Task: estimate the BLYP result for trigonal NiCo₂TaSi₅ (P3m1).
Answer: density of states N(E) averaged over approximately EF ± 0.2 eV 0.215 states/eV per atom

Q: What does HSE give for tetragonal PdFeHf₂Sb₂ (I-42d)?
A: The Hill shear modulus is 75.13 GPa, the polycrystalline Young's modulus (Hill) is 192.9 GPa, the elastic modulus C11 is 245.3 GPa, the elastic modulus C12 is 102.1 GPa, the elastic modulus C13 is 96.19 GPa and the elastic modulus C33 is 258.5 GPa.

Task: estimate the HISS result for K3H2F (P-3m1).
Answer: cell volume per atom 21.1 Å³/atom

Task: estimate the HSE result for a (001) surface slab of ZnMg₂O₃ (approximately 13 Å thick, {100} in cubic notation, with cadmium replacing the outermost zinc).
Answer: calculated smallest valence-to-conduction band gap at the same k-point 2.736 eV